DFT results

crystal	space group	system	method	remark	result
MnTiO$_4$	P4/m, No. 83	-	r²SCAN+U, with faces that a learned potential relaxed and DFT didn't	-	formation energy of a 5 nm particle, from slabs that a learned potential relaxed and DFT didn't -2.442 eV per atom
TaAg$_6$Al$_2$ (001) surface	I4/mmm, No. 139	-	r2SCAN meta-GGA	-	work function 4.15 eV
Ga$_5$V$_4$O$_{16}$(PO$_4$)·H$_2$O	P1, No. 1	-	r2SCAN meta-GGA	-	bulk modulus 13 GPa
Mg$_4$V$_2$O$_9$	Ibam, No. 72	-	r²SCAN+U	-	density 2.97 g/cm³; energy above competing phases 151 meV/atom
Rh$_2$FeGa	Fm$\bar{3}$m, No. 225	double counting: fixed, kelvin: 600	r²SCAN+DMFT at 600 K with a fixed double counting, paramagnetic	-	paramagnet's gap by DMFT 0.0 eV; paramagnet's largest lasting local moment along one axis by DMFT 2.99 μB; largest instantaneous local moment along one axis by DMFT 3.12 μB
BaLa$_2$SiO$_3$N$_2$	P4/mbm, No. 127	-	r²SCAN+rVV10	-	magnetic moment 0.00 μB per atom
RbHf2N3	P-3m1	(0001) surface	DFT (PBEsol)	may be polar	surface energy 1.90 J/m²
Ge$_3$Te$_2$Se (10$\bar{1}$3) surface	P$\bar{3}$m1, No. 164	-	r²SCAN+rVV10	perhaps lowered by a distortion	surface energy 0.35 J/m²
La$_2$TiN$_3$	Immm, No. 71	-	r2SCAN meta-GGA	-	density 6.43 g/cm³; energy above competing phases 115 meV/atom; cohesive energy 6.04 eV/atom
Bi2MgSe4	P4122	-	r2SCAN meta-GGA	-	volume 27.4 Å³ per atom
CsBiTe$_2$	R$\bar{3}$m, No. 166	-	r²SCAN+rVV10	-	density 6.14 g/cm³; energy above competing phases -25 meV/atom; cohesive energy 2.83 eV/atom
Ta3Ni5Sb5	C2	-	r2SCAN meta-GGA	-	formation energy -0.32 eV per atom
lanthanum oxyiodide (LaOI)	P4/nmm, No. 129	-	PBEsol's harmonic phonons	-	zero-point shift of the gap at a fixed lattice -214 meV; shift of the gap at 300 K at a fixed lattice -349 meV
ScHf$_5$O$_{11}$(OH)	P2$_1$/c, No. 14	-	r2SCAN meta-GGA	-	density 9.01 g/cm³; energy above competing phases 10 meV/atom; cohesive energy 7.39 eV/atom
Hf$_6$Hg$_4$C$_5$	P$\bar{3}$m1, No. 164	-	DFT (PBEsol)	-	volume 16.1 Å³ per atom
CrTa$_{16}$Mo$_7$O$_{48}$	P1, No. 1	-	r²SCAN+U	-	density 8.49 g/cm³
La$_3$ThW$_6$O$_{24}$	P$\bar{1}$, No. 2	-	HSE06 hybrid DFT	-	formation energy -2.68 eV per atom
LiSc$_{12}$(NH)(NH$_2$)$_5$F$_{30}$	P1, No. 1	-	r2SCAN meta-GGA	-	bulk modulus 27 GPa
W$_3$Al$_5$B	Cmcm, No. 63	-	r2SCAN meta-GGA	-	volume 13.9 Å³ per atom
PtGe$_{11}$O$_{24}$	C2, No. 5	-	r²SCANh	-	volume 9.2 Å³ per atom
BaSc$_4$Fe$_2$Sb$_2$	P4/mmm, No. 123	-	r2SCAN meta-GGA	-	volume 24.8 Å³ per atom
SrSnO$_2$	Pmmn, No. 59	-	the study of doping limits (r²SCAN+rVV10, against HSE06's band edges)	-	n-type doping limit below the conduction-band bottom -0.47 eV; p-type doping limit above the valence-band top 1.10 eV; lower doping limit -0.47 eV
Ta$_2$Co$_2$GaSb	I$\bar{4}$2d, No. 122	-	r²SCAN+rVV10	-	shear modulus 106 GPa; Young's modulus 268 GPa
Ag15Pd2Ir15S32	P2	-	r²SCANh	-	volume 19.5 Å³ per atom